ZnSe (F-43m), in shear on (111) along [11-2], other stresses relaxed by r2SCAN -> strain energy (at 21% shear strain) 56.8 meV/atom, strain energy (at 24.5% shear strain) 74.2 meV/atom, strain energy (at 28% shear strain) 93.0 meV/atom, strain energy (at 31.5% shear strain) 112.9 meV/atom, strain energy (at 35% shear strain) 133.9 meV/atom, strain energy (at 38.5% shear strain) 156.0 meV/atom
W (Im-3m, cubic), ordered alloy with Ta substituting for 1 of 16 W atoms, charge-neutral W15Ta cell with Pm-3m symmetry, uniaxial tensile loading along [100], all other stress components relaxed to zero by r2SCAN -> strain energy (at 15% tensile strain) 311.6 meV/atom, strain energy (at 17.5% tensile strain) 385.7 meV/atom, strain energy (at 18.8% tensile strain) 422.0 meV/atom, strain energy (at 20% tensile strain) 457.2 meV/atom
BP (F-43m, cubic), under (111)[11-2] shear, all other stress components relaxed by r2SCAN -> strain energy (at 1.4% shear strain) 1.1 meV/atom, strain energy (at 3.5% shear strain) 6.9 meV/atom, strain energy (at 7% shear strain) 26.9 meV/atom, strain energy (at 10.5% shear strain) 58.9 meV/atom, strain energy (at 14% shear strain) 101.2 meV/atom, strain energy (at 17.5% shear strain) 151.7 meV/atom
Mo (Im-3m, cubic), ordered alloy with Te substituting for 1 of 16 Mo atoms, charge-neutral Mo15Te cell with Pm-3m symmetry, uniaxial tensile loading along [100], all other stress components relaxed to zero by r2SCAN -> strain energy (at 13.4% tensile strain) 190.9 meV/atom, strain energy (at 15% tensile strain) 225.1 meV/atom, strain energy (at 17.5% tensile strain) 274.6 meV/atom
Ru (P6_3/mmc, hexagonal), ordered alloy with Cu substituting for 1 of 16 Ru atoms, cell formula Ru15Cu, SG P-6m2, charge 0, tensile axis [0001], other σij = 0 by r2SCAN (remark: run without spin, though a magnetic state lies lower at the highest stress) -> strain energy (at 12.5% tensile strain) 233.3 meV/atom, strain energy (at 15% tensile strain) 298.6 meV/atom, strain energy (at 17.5% tensile strain) 362.3 meV/atom
HfS2 (P-3m1), 1T polytype, in shear on (0001) along [1-100], other stresses relaxed by r2SCAN+rVV10 (remark: the indices depend on the axes' setting, which may be turned 180° about c from the usual one) -> strain energy (at 1.4% shear strain) 0.1 meV/atom, strain energy (at 3.5% shear strain) 0.8 meV/atom, strain energy (at 5.2% shear strain) 1.6 meV/atom, strain energy (at 6.1% shear strain) 2.1 meV/atom, strain energy (at 7% shear strain) 2.6 meV/atom, strain energy (at 8.7% shear strain) 3.7 meV/atom
Cu (Fm-3m), ordered alloy with La on 1 of 16 Cu sites, neutral Cu15La cell of symmetry Im-3m, in tension along [110], other stresses relaxed by r2SCAN -> strain energy (at 1% tensile strain) 0.2 meV/atom, strain energy (at 2.5% tensile strain) 1.3 meV/atom, strain energy (at 3.8% tensile strain) 2.6 meV/atom, strain energy (at 4.4% tensile strain) 3.3 meV/atom, strain energy (at 5% tensile strain) 4.0 meV/atom, strain energy (at 5.6% tensile strain) 4.8 meV/atom
TaC (Fm-3m, cubic), under (001)[110] shear, all other stress components relaxed by r2SCAN -> strain energy (at 1.4% shear strain) 1.3 meV/atom, strain energy (at 3.5% shear strain) 8.2 meV/atom, strain energy (at 7% shear strain) 32.8 meV/atom, strain energy (at 10.5% shear strain) 73.3 meV/atom, strain energy (at 14% shear strain) 128.7 meV/atom, strain energy (at 17.5% shear strain) 198.5 meV/atom